Calculated properties

tetragonal ordered Nb0.25Ta0.75 (P4/mmm) by DFT (PBEsol) -> resistivity times mean free path, ρλ (mean over directions) 4.207 10⁻¹⁶ Ω m², resistivity times mean free path, ρλ (in the basal plane) 4.274 10⁻¹⁶ Ω m², resistivity times mean free path, ρλ (along c) 4.079 10⁻¹⁶ Ω m², Poisson's ratio (Hill average) 0.357, longitudinal speed of sound in a polycrystal 4.380 km/s, transverse speed of sound in a polycrystal 2.064 km/s